Task: estimate the r2SCAN on HSE06 geometries result for Zn on Si's site in β-Si3N4 (P63/m) (charge -1, spin 1/2, about Cs symmetry, nucleus: Si with 4 N at 1.73 to 1.74 Å, 3.33 Å from the atom with the most spin, mean of 2 alike) (remark: the isotropic part lacks core polarization).
Answer: ²⁹Si isotropic hyperfine coupling constant 3.46 MHz and ²⁹Si dipolar hyperfine coupling T (A∥ = a_iso + 2T) -0.47 MHz

Task: estimate the DD-PBE0 on HSE06 geometries result for B on Si's site next to interstitial Cr in diamond cubic Si (Fd-3m) (charge 0, spin 5/2, about C3v symmetry, nucleus: Si with 4 Si at 2.34 to 2.46 Å and 1 Cr at 2.48 Å, 2.48 Å from the atom with the most spin, mean of 3 alike) (remark: the isotropic part lacks core polarization).
Answer: ²⁹Si isotropic hyperfine coupling constant 6.26 MHz and ²⁹Si dipolar hyperfine coupling T (A∥ = a_iso + 2T) -1.03 MHz

Task: estimate the r2SCAN on HSE06 geometries result for As on Si's site in α-quartz SiO2 (P3221) (charge 0, spin 1/2, about C2 symmetry, nucleus: Si with 4 O at 1.60 to 1.62 Å, 4.55 Å from the atom with the most spin, mean of 2 alike) (remark: this charge is never the stable one; the isotropic part lacks core polarization).
Answer: ²⁹Si isotropic hyperfine coupling constant 0.76 MHz and ²⁹Si dipolar hyperfine coupling T (A∥ = a_iso + 2T) -0.21 MHz

Task: estimate the r2SCAN on HSE06 geometries result for O on C's site next to a vacancy of Si in 4H-SiC (P63mc) (4H polytype, charge -1, spin 1/2, on the hexagonal site of C and the quasi-cubic site of Si, about C1 symmetry, nucleus: Si with 4 C at 1.84 to 1.90 Å, 1.84 Å from the atom with the most spin) (remark: the isotropic part lacks core polarization).
Answer: ²⁹Si isotropic hyperfine coupling constant 29.2 MHz and ²⁹Si dipolar hyperfine coupling T (A∥ = a_iso + 2T) -1.29 MHz

Q: What does DD-PBE0 on HSE06 geometries give for the F interstitial (F_i) in zincblende Si0.5Ge0.5 (F-43m) (an ordered alloy, charge 0, spin 1/2, about Cs symmetry, nucleus: Si with 4 Ge at 2.40 to 2.41 Å, 5.99 Å from the atom with the most spin, mean of 6 alike) (remark: this charge is never the stable one; the isotropic part lacks core polarization)?
A: The ²⁹Si isotropic hyperfine coupling constant is -11.7 MHz and the ²⁹Si dipolar hyperfine coupling T (A∥ = a_iso + 2T) is -0.52 MHz.

Task: estimate the r2SCAN on HSE06 geometries result for N on O's site next to Si on In's site in bixbyite In2O3 (Ia-3) (charge +1, spin 1/2, on the In site with 6 O at a mean 2.19 Å, about C1 symmetry, nucleus: Si with 4 O at 1.68 to 1.69 Å, part of the defect, 2.82 Å from the atom with the most spin) (remark: this charge is never the stable one; the isotropic part lacks core polarization).
Answer: ²⁹Si isotropic hyperfine coupling constant 6.76 MHz and ²⁹Si dipolar hyperfine coupling T (A∥ = a_iso + 2T) -0.27 MHz